[r2SCAN] BeCN2 in Pca21: energy of formation = -0.6 eV per atom
[r2SCAN] potassium sodium titanium fluoride KNaTiF₆ in No. 216: energy of formation = -3.5 eV per atom
[r2SCAN] scandium platinum bismuth antimonide Sc₄Pt₄BiSb₃ in No. 215: energy of formation = -1.2 eV per atom
[r2SCAN+rVV10] Sc₂SbTe₅ in No. 1: energy of formation = -0.9 eV per atom
[r2SCAN+U+rVV10] FeSeF₇ in No. 166: energy of formation = -2.0 eV per atom
[r2SCAN] ordered Na₀.₅Li₀.₅Sn in No. 166: energy of formation = -0.2 eV per atom
[r2SCAN] lutetium scandium oxide LuSc₃O₆ in No. 146: energy of formation = -3.8 eV per atom
[r2SCAN+rVV10] Al3Si4Sb3 in R-3m: energy of formation = 0.2 eV per atom
[r2SCAN] CuThAsSe in No. 156: energy of formation = -1.2 eV per atom
[r2SCAN+rVV10] CuY₃As₂O₂ in No. 11: energy of formation = -2.3 eV per atom
[r2SCAN+U] FeSrSi₂O₆ in No. 87: energy of formation = -2.8 eV per atom
[r2SCAN] Co-Cd-Sn compound Co₃Cd₄Sn₃ in No. 229: energy of formation = 0.2 eV per atom
[r2SCAN+U] scandium titanium iridium oxide Sc₂Ti₃IrO₁₂ in No. 3: energy of formation = -2.9 eV per atom
[r2SCAN] lanthanum scandium hafnium oxide LaScHfO₅ in No. 62: energy of formation = -3.8 eV per atom
[r2SCAN] thorium cobalt silicide ThCo₂Si₂ in No. 139, nonmagnetic calculation: energy of formation = -0.7 eV per atom
[r2SCAN] chromium boride Cr₅B₄ in No. 71: energy of formation = -0.3 eV per atom
[r2SCAN+U] aluminum ruthenium vanadium oxide AlRuVO₅ in No. 129: energy of formation = -2.1 eV per atom
[r2SCAN+rVV10] Ga2Te in Pm: energy of formation = -0.1 eV per atom
[r2SCAN] magnesium aluminum oxide MgAl₃O in No. 11: energy of formation = -0.9 eV per atom
[r2SCAN] CaNi4Si in Pmma, no spin: energy of formation = -0.4 eV per atom
[r2SCAN] SrNbVO6 in Pna21: energy of formation = -2.9 eV per atom
[r2SCAN] barium copper gallium phosphide BaCuGaP₂ in No. 156: energy of formation = -0.7 eV per atom
[r2SCAN] aluminum silicide Al₃Si in No. 11: energy of formation = 0.1 eV per atom
[r2SCAN] Mg-Ru compound MgRu₅ in No. 63: energy of formation = 0.0 eV per atom